DFT results

formula, symmetry, system, functional, remark, result
gas-phase protolysis MoO2Cl2 + CH3CH(CH3)OH → MoO2(CH3CH(CH3)O)Cl + HCl, -, -, PBE0-D3(BJ)//ωB97X-D3(BJ), the same calculation in ωB97M-V missed its lab check on transition metals' reaction enthalpies, ΔH_r(T = 298 K) -2.5 kJ mol⁻¹
TaC, Fm-3m, "Ni migration by the vacancy mechanism, on C's site, paired with a vacancy of C, rich limits set by the pure elements or spontaneous vacancies, ignoring other compounds", PBEsol on r2SCAN geometries, the same calculation in r2SCAN missed its lab check; diffusion in real samples may be far faster, Ta-rich activation energy for diffusion via equilibrium vacancies 2.70 eV; C-rich activation energy for diffusion via equilibrium vacancies 3.13 eV
"AlMe2(OiPr) adsorbed on a free monolayer of MoS2, with one top S in 16 missing", -, "molecular adsorbate, areal density 0.72 nm⁻²", ωB97M-V//r2SCAN+rVV10, "not checked against measurements; counts from the monomer, though the vapour can be largely dimers", "energy of adsorption, negative when adsorption is favorable -0.86 eV"
anatase TiO2, I41/amd, "N on O's site next to N on O's site, in its lowest form at each charge", HSE06 hybrid DFT, an unsure charge correction; not checked against measurements, "formation energy change ΔE_form at the VBM for defect charge +4 and a +1.5% hydrostatic change in cell volume -373 meV; formation energy at +2% (001) biaxial strain relative to the unstrained crystal, charge state +4, Fermi level at the valence band maximum -577 meV; formation enthalpy change of the defect in charge state +4 with uniaxial loading along [100] to +1% strain, preferred orientation, Fermi energy at the valence-band edge -103 meV"
TiN (titanium nitride), "Fm-3m, #225", "freestanding nanowire (growth direction [100], diameter 1.19 nm), 50 atoms per unit cell, composition Ti25N25, T = 300 K, transport along the wire axis", RPBE on rescaled r2SCAN geometries, not checked against measurements, "conductance in the ballistic limit 16.6 G₀; specific ballistic conductance G_b/A 1.13 ×10¹⁵ S/m²; ballistic conductance per area normalized to the bulk value 1.03; conductivity ratio σ/σ_bulk assuming equal, constant relaxation times 0.862"
gas-phase dissociative ionization e⁻ + InH2(NMe3) → InH(NMe3)⁺ + H + 2 e⁻, -, -, ωB97M-V//ωB97X-D3(BJ), not checked against measurements, 0 K thermochemical threshold energy 8.40 eV
Ta substituting for one Rh atom at a depth of 1.8 Å in Rh(100), -, -, rev-vdW-DF2, this method missed its lab check on pure metals, "substitution energy of Ta for Rh relative to bulk Ta and bulk Rh -2.39 eV; E_seg (vs. equivalent site 3.7 Å deep, negative when this site is preferred) -0.51 eV"
breaking of the Si–O bond by aqueous H3PO4 in a Si(NH2)2(OH)-OSiH3 cluster representing silicon oxynitride, -, "3 extra explicit H2O, [etchant] = 1 M, associative pathway", r2SCAN-D4/SMD//B3LYP-D4, "this method missed its lab check; the change with temperature is unreliable; probably overstates the barrier, as another protonated group would leave first; a lower path may exist", common logarithm of the transition-state theory (TST) rate per bond per second in 1 molar etchant at 80 °C 1.7; common logarithm of the transition-state theory (TST) rate per bond per second in 1 molar etchant at 160 °C 3.8
reaction chain-C6* → CCCCC* + C* on Al/Sc-terminated Al3Sc(111), -, chain-C6: a chain of bare carbon atoms, optB88-vdW//rev-vdW-DF2, the same calculation in rev-vdW-DF2 missed its lab check; the surface itself rearranges, activation barrier relative to the adsorbed reactant 1.30 eV
Si0.5Ge0.5(100)(2×1) with two H per dimer (one on each atom), -, "etch step (*Si)Si(OH)3 + H2O(g) → *SiH + Si(OH)4(g) (H2O breaking the last Si-Si back bond; once the site has reacted with 2 H2O), Si center with initial d(Si–O) = 1.63, 1.64, 1.65 Å and d(Si–Si) = 2.36 Å, breaking the 2.36 Å bond, cell area 1.22 nm²", RPBE//r2SCAN+rVV10, not checked against measurements; one random arrangement of the alloy, pre-reaction adsorption energy (negative = favorable) -0.16 eV
MeSH adsorbed on bare Cu2O(111), -, "molecular adsorbate, areal density 0.81 nm⁻²", HSE06-D3//r2SCAN+rVV10, not checked against measurements, "energy of adsorption, negative when adsorption is favorable -1.69 eV"
a-InGaZnO4 cooled at a rate of 270 × 10¹² K/s, -, "Zn atom (bonded to 5 O at 1.95 to 2.43 Å), melt-quench model no. 4, without defects", r2SCAN with semicore states, such values missed their lab check; a learned potential made the glass, ⁶⁷Zn NQCC (C_Q) -22.6 MHz
amorphous GeS2, -, "reaction S-S + HF → S-F + H-S of one molecule with one S-S bond, at one 2.05 Å bond picked for a low transition state and as typical, with the attacked S bonded to 1 S and 1 Ge, and the leaving S to 1 S and 1 Ge at an angle of 100° to the bond", r2SCAN on r2SCAN+rVV10 geometries, the same calculation in r2SCAN+rVV10 missed its lab check on reaction energies; a learned potential made the glass, "energy of reaction from the separated gas molecule and glass, negative when energetically favored 1.37 eV"
gas-phase reaction InBr3(C2H4) → InBr3 + C2H4, -, -, a collision-limit estimate on ωB97M(2)//PBE0-D3(BJ), not checked against measurements, upper bound on log10(k∞/s⁻¹) at 200 °C 11.4; upper bound on log10(k∞/s⁻¹) at 300 °C 12.3; upper bound on log10(k∞/s⁻¹) at 400 °C 13.0
monoclinic ZrO2, P21/c, "Mo on Zr's site, net spin 0 μB at charge +2 and 1 μB at charge +1", HSE06 hybrid DFT, "such barriers missed their lab check, and real ones can be far lower", classical electron capture barrier at charge +2 from the configuration coordinate diagram 1.19 eV; Marcus barrier for conduction-band electron capture by the +2 charge state 1.33 eV
amorphous In-Ga-Zn oxide (In:Ga:Zn = 2:2:1), -, "O atom (bonded to 3 Ga at 1.88 to 1.91 Å), defect-free, quenched sample 1", r2SCAN meta-GGA, such values missed their lab check; a learned potential made the glass, ¹⁷O quadrupolar coupling constant C_Q 5.78 MHz; asymmetry η_Q of the quadrupole coupling tensor 0.65
HF on alpha-cristobalite SiO2(101) bearing 4.9 surface OCH3 groups per nm², -, "molecular adsorbate, areal density 0.61 nm⁻²", r2SCAN+rVV10, -, "min. d(H···O), H-bond with the adsorbed molecule's F-H as the donor 1.61 angstrom; largest F-H bond length change, adsorbed minus free molecule 0.032 angstrom"
wurtzite Ga0.75Sc0.25N containing 2.08 at.% yttrium relative to total cations, -, "cell relaxed to zero stress, single Ga35Sc12YN48 SQS, lowest-energy polarization inversion path found with no imposed uniformity, 48 f.u.", DFT-LDA, not checked against measurements, ferroelectric switching barrier 92.2 meV per formula unit
N on S's site beside N on S's site across the layer in free-standing monolayer 2H-WS2, -, -, r2SCAN+rVV10, -, thermodynamically stable charge state with the Fermi level at mid-gap 0.00 e
Al(CH3CH(CH2)CH3)F2 fragment on the aluminum/Ir-terminated IrAl(110) surface, -, -, detailed balance with unit sticking on optB88-vdW//rev-vdW-DF2, the same calculation in rev-vdW-DF2 missed its lab check on binding energies, log10 of the desorption rate constant in s⁻¹ at 200 °C -5.9; log10 of the desorption rate constant in s⁻¹ at 300 °C -1.7; log10 of the desorption rate constant in s⁻¹ at 400 °C 1.3
Rh2Si, Pnma, "Rh vacancy, the 4c Rh site whose nearest neighbor is Si at 2.47 Å", LAK + defect scattering theory, not checked against measurements, direction-averaged residual resistivity per atomic percent in the dilute limit 35.0 μΩ cm per at.%
zinc-blende gallium phosphide, "F-43m, #216", "vanadium on the Ga site, neutral defect with 2 unpaired electrons, concentration 1 × 10²⁰ cm⁻³", r2SCAN + T-matrix and Boltzmann transport, this method missed its lab check; leaves out scattering by the defect's spin or reorientation, lattice contribution to thermal conductivity at 300 K including boundary scattering with L_b = 20 nm 7.27 W/mK; lattice contribution to thermal conductivity at 300 K including boundary scattering with L_b = 100 nm 17.9 W/mK; lattice contribution to thermal conductivity at 300 K including boundary scattering with L_b = 1000 nm 39.7 W/mK
gas-phase reaction SiH3(NMe2) → SiH2 + HNMe2, -, -, transition-state theory on ωB97M(2)//PBE0-D3(BJ), not checked against measurements, log10 of the high-pressure-limit rate constant in s⁻¹ at 200 °C -17.7; log10 of the high-pressure-limit rate constant in s⁻¹ at 300 °C -12.2; log10 of the high-pressure-limit rate constant in s⁻¹ at 400 °C -8.4
a-In-Ga-Zn-O (In:Ga:Zn = 3:1:1) containing an O_i defect, -, "site where it relaxes to a peroxide ion in the 0 charge state, with one O coordinated to In at 2.19 and 2.25 Å and the other to Zn at 2.05 Å and In at 2.23 Å", HSE06 (relaxed in HSE06), "a learned potential made the glass; not checked against measurements, and a related check on crystals missed; the RPA puts such levels lower in energy; one site in one model; includes a lasting rearrangement of the glass", E_CBM - E(0/−2) 0.64 eV